First-principles data

| compound | space group | case | functional | remark | result |
|---|---|---|---|---|---|
| InGaZnO4 with an amorphous structure | - | O atom (bonded to 1 In and 2 Ga; 2.99 Å from the defect) at an O vacancy holding one H (charge -1; as H on metal; the missing O was bonded to 2 Ga and 1 Zn; nearest metals Ga at 1.9 Å, Zn at 2.5 Å, Ga at 2.9 Å, Ga at 3.1 Å and In at 3.6 Å) | LAK on r2SCAN geometries | such values missed their lab check; a learned potential made the glass; metals trap two of the electrons, and in HSE06 such forms are almost never as stable as charge +1; includes a lasting rearrangement of the glass | quadrupole coupling C_Q of ¹⁷O 3.60 MHz |
| gas-phase reaction GeMe3(NHMe) → GeHMe3 + HN=CH2 | - | - | transition-state theory on ωB97M-V//PBE0-D3(BJ) | not checked against measurements | log10 of the high-pressure rate constant in s⁻¹ (200 °C) -22.6; log10 of the high-pressure rate constant in s⁻¹ (300 °C) -16.4; log10 of the high-pressure rate constant in s⁻¹ (400 °C) -12.1 |
| Si(100)-(2×1), with one NH2 and one H on each dimer, and every NH2 on the same side of the row | - | inhibitor layer of aniline (bound by aniline → C6H6N* + H*, opening a bond of the surface), 1.18 nm² cell | rev-vdW-DF2//r2SCAN+rVV10 | r2SCAN+rVV10 missed its lab check on layers' densities and losses; this layer may not form | saturation coverage (until sites run out or further molecules gain over 0.5 eV less than the first) 2.5 molecules per nm² |
| adsorbate-free Mo(110) | - | Cl atom (bonded to 3 Mo of the surface; one of 2 alike) of reacted AlCl3 (split into AlCl (on Mo) and 2 × Cl (on Mo)), areal coverage of 0.89 per square nanometer | PBEsol ΔSCF on r2SCAN+rVV10 geometries | its lab check passed, but had no case like this; other products may be lower | core-level Cl 2p3/2 binding energy (from the Fermi level, calibrated to one measured line) 199.51 eV |
| beta-Si3N4 | P63/m | B on Si's site next to interstitial H, charge -1, spin 1/2, about C1 symmetry, nucleus: N with 3 Si at 1.73 to 1.76 Å, 2.46 Å from the atom with the most spin | PBEsol on HSE06 geometries | this charge is never the stable one | isotropic ¹⁴N hyperfine coupling a 3.76 MHz; axial ¹⁴N hyperfine coupling b (A∥ = a + 2b) 2.64 MHz; quadrupole coupling eQVzz/h of ¹⁴N -2.13 MHz; net spin on the atom (in its Voronoi cell) 0.046 electrons |
| NiSi | Pnma, orthorhombic | Ag solute, Δμ_i ≤ 0 and vacancy E_f ≥ 0 as the only bounds on the rich limits, no limits from other compounds | RPBE on r2SCAN geometries | the same calculation in r2SCAN missed its lab check; this route is in doubt | equilibrium activation energy of diffusion by Ni vacancies, from its most stable site (Ni-rich) 5.76 eV; equilibrium activation energy of diffusion by Si vacancies, from its most stable site (Ni-rich) 1.90 eV; equilibrium activation energy of diffusion by Ni vacancies, from its most stable site (Si-rich) 3.15 eV; equilibrium activation energy of diffusion by Si vacancies, from its most stable site (Si-rich) 2.99 eV |
| rutile SnO2 | P4_2/mnm, tetragonal | Mg atom occupying a Sn lattice site, charge -2, atom: O with 2 Sn at 1.99 to 2.01 Å and 1 Mg at 2.09 Å, 2.1 Å from the defect | PBEsol ΔSCF on r2SCAN geometries | such values missed their lab check | core-level O 1s binding-energy shift (relative to the perfect crystal) -1.43 eV |
| Hf–O bond-breaking reaction between OH⁻ and Hf(OH)3-OSi(OH)3 (hafnium silicate in the cluster approximation) under aqueous conditions | - | reactants plus 3 explicit H2O, etchant conc. 1 M, hydrolysis route | ωB97M-V/SMD//B3LYP-D4 | this method missed its lab check; includes the metal's uptake of water; the metal may hold too few waters; forms with a further bridge, which can be much lower, were left out | Gibbs energy of the reactant complex relative to the separated reactants (25 °C) -89.7 kJ/mol; Gibbs energy of the transition state relative to the separated reactants (Hf-O breaks, 25 °C) -34.5 kJ/mol; Gibbs energy of the product complex relative to the separated reactants (25 °C) -70.7 kJ/mol |
| the hcp Ru(0001) / 4 atomic planes of bcc Mo(110) / hcp Ru(0001) junction | - | listed from the bottom up, matched at 15:14:15 surface cells, strained by up to 1.8%, each crystal's close-packed rows turned from the last one's by 11° then 11° | r2SCAN | an idealized interface | net Bader charge per area of the lower Ru -3.1 e/nm²; net Bader charge per area of the Mo 6.2 e/nm²; net Bader charge per area of the upper Ru -3.1 e/nm² |
| substitutional B at a site 2.2 Å below the W(110) surface | - | B moves off-site on relaxation | rev-vdW-DF2 | - | height of B above the clean surface's top atoms -2.20 Å; displacement of B from the lattice site 0.88 Å; distance from B to the nearest W 2.20 Å; Bader charge of B -0.67 e; largest displacement of a host atom 0.11 Å |
| amorphous Al2O3 surface at a coverage of 7.2 F atoms per nm² | - | C atom (bonded to 3 H and C) of intact adsorbed acetic acid, areal coverage of 0.90 per square nanometer | HSE06 ΔSCF on r2SCAN+rVV10 geometries | not checked against measurements; one small patch, and a learned potential made the glass; the surface is metastable, as it has a lower form | core-level C 1s binding-energy shift (relative to C bonded to 3 H and C in gaseous AcOH) 1.15 eV |
| polar orthorhombic ZrO2 | - | Rh atom occupying a Zr lattice site | DD-RSH-CAM | - | emission width at 300 K (hole capture at charge -2) 0.77 eV |
| surface decomposition of CH3CH2CH2* to CH3CHCH2* + H* on the Si termination of NiSi2(111) | - | - | rev-vdW-DF2 | - | C-H distance in the transition state (breaking bond) 1.95 Å; magnitude of the transition state's imaginary frequency (rigid slab) 446 cm-1; net Bader charge on the adsorbate in the transition state -0.72 e; zero-point correction to the forward barrier -0.19 eV |
| gas-phase dissociative electron attachment e⁻ + Sc(SiMe3)Cl2 → ScCl2 + SiMe3⁻ | - | - | B2GP-PLYP-D3(BJ)//ωB97X-D3(BJ) | not checked against measurements | thermochemical threshold energy at 0 K 1.67 eV |
| amorphous Ta2O5 with 4.7 OH per 100 Å² of surface | - | MoCl5 adsorbed on a full inhibitor layer of aniline (bound by aniline + OH* → C6H6N* + H2O; 3.9 per nm²), slab cell with a surface area of 1.27 nm² | transition-state theory on HSE06-D3(BJ)//r2SCAN+rVV10 | not checked against measurements; its electronic state is in doubt; one patch of a glass that a learned potential made; the adsorbed precursor is ionized, so this holds only at about one per cell; the slab has a lower form; with estimated vibrations | Arrhenius activation energy of molecular desorption (400 °C) 0.87 eV; log10 of the rate constant of molecular desorption in s⁻¹ (250 °C) 8.0; log10 of the rate constant of molecular desorption in s⁻¹ (400 °C) 9.9; log10 of the rate constant of molecular desorption in s⁻¹ (550 °C) 11.1 |
| 2H-WSe2 | P63/mmc | interstitial Ru | HSE06 | a lower state may be missing; less sure for a partly filled d or f shell; a charge may not be stable; this method missed its lab check | transition level above valence band (+2/+1) 0.27 eV; transition level below conduction band (+2/+1) 1.25 eV; transition level above valence band (-1/-2) 1.34 eV; transition level below conduction band (-1/-2) 0.18 eV |
| surface decomposition of Al(CH3)2F* to Al(CH3)2* + F* on the Al termination of Al3Ta(110) | - | - | RPBE//rev-vdW-DF2 | - | activation barrier from the adsorbed reactant 0.59 eV; energy of the transition state relative to the gas-phase reactant -0.18 eV |
| hydroxylated (-111) surface of monoclinic HfO2 with 2.3 terminal OH/nm² and 2.3 bridging OH/nm² | - | band of the torsion of OH bonded to Hf (mixed with the Hf-O stretch of OH bonded to Hf; one mode per cell) at the reacting site before the step O-H* + SiMe2(NMe2)2 → O-SiMe2(NMe2)* + HNMe2, A_cell = 1.3 nm² | r2SCAN+rVV10 | - | share of the named motion in the band 64 % |
| the reaction Ru(cod)(CO)3(g) + 2 chd(g) → Ru(s) + 10/3 C6H6(g) + 3 CO(g) + 4 H2(g) | - | chd: 1,3-cyclohexadiene, cod: 1,5-cyclooctadiene | ωB97M(2) with measured sublimation enthalpies | the same calculation in ωB97M-V missed its lab check | reaction enthalpy at 298 K 1.61 eV |
| phosphosilicate glass with one P to eight Si (modelled as Si32P4O74) | - | reaction Si-O + NH3 → Si-NH2 + H-O of one molecule with one Si-O bond, at one 1.62 Å bond picked as typical, with the attacked Si bonded to 4 O, and the leaving O to 2 Si at an angle of 131° to the bond, with the molecule beside it, before it reacts | r2SCAN+rVV10 | the glass is a bond-switching model | Bader charge of the attacked Si 3.26 e; Bader charge of the leaving O -1.62 e; Bader charge of the molecule's N -1.21 e; Bader charge of the transferred H 0.38 e |
| fluorinated anatase TiO2(101), with 10.3 F per nm² | - | reaction Ti(acac)3* + F* + Sn(acac)2(g) → Ti(acac)4* + SnF(acac)(g) at a top Ti atom (originally bonded to 4 O and 2 F), 1.16 nm² cell | ωB97M-V//r2SCAN+rVV10 | not checked against measurements; a state may be metastable; crowded by its periodic images | reaction energy of the ligand's uptake 0.53 eV |
| gaseous PS | - | name: phosphorus monosulfide | binary-encounter-Bethe (BEB) theory on Hartree-Fock orbitals with an ωB97M-V threshold | not checked against measurements | total electron-impact ionization cross section at 50 eV 7.21 Å²; total electron-impact ionization cross section at 70 eV 7.18 Å²; total electron-impact ionization cross section at 100 eV 6.61 Å²; total electron-impact ionization cross section at 200 eV 4.85 Å²; total electron-impact ionization cross section at 500 eV 2.67 Å²; total electron-impact ionization cross section at 1000 eV 1.58 Å² |
| 4H-SiC | - | H interstitial complexed with a B atom occupying a C lattice site, minimum-energy configuration at every charge state | HSE06 | not checked against measurements | relaxation volume (charge 0) 6.2 Å³; slope of the formation energy with tensile biaxial strain in the (001) plane (charge 0) -155 meV/%; slope of the formation energy with tensile strain under uniaxial stress along [100] (charge 0, minimum over orientations) -81 meV/%; slope of the formation energy with tensile strain under uniaxial stress along [100] (charge 0, maximum over orientations) -52 meV/% |
| gaseous Mo(CH2CHCH2)4 | - | 10 Pa in 100 Pa of N2 | unimolecular rate theory on ωB97M(2)//PBE0-D3(BJ) | the same calculation in ωB97M-V missed its lab check on main-group rates; far from the other functionals | log10 of an upper bound on the total one-step unimolecular decomposition rate in s⁻¹ (100 °C) -11.4; log10 of an upper bound on the total one-step unimolecular decomposition rate in s⁻¹ (200 °C) -4.4; log10 of an upper bound on the total one-step unimolecular decomposition rate in s⁻¹ (300 °C) 0.2; log10 of an upper bound on the total one-step unimolecular decomposition rate in s⁻¹ (400 °C) 3.4; temperature at which an upper bound on the total one-step unimolecular decomposition rate reaches 0.01 s⁻¹ 245 °C |